First-principles data

SevenNet-l3i5 (machine-learned potential) run on half-Heusler TaIrGe finished: volume = 18.2 Å³/atom
SevenNet-0+D3(BJ) (machine-learned potential) run on monoclinic LaYTa2O8 [#3], +1.2% biaxial strain in the (001) plane finished: volume = 13.3 Å³/atom